Computed values

ordered Sr0.75Ca0.25ZnO2 in Pm, no. 6 by DFT-PBEsol => mixing enthalpy with respect to Pnma SrZnO2 and Pnma CaZnO2 9.648 meV atom⁻¹